First-principles data

Task: estimate the HSE06 at r²SCAN's lattice result for Cl on O's site next to a vacancy of Zr in monoclinic ZrO2 (P21/c) (charge -1, at a 3-fold site of O, C1 symmetry).
Answer: chlorine–oxygen bond distance in the defect center 1.643 Å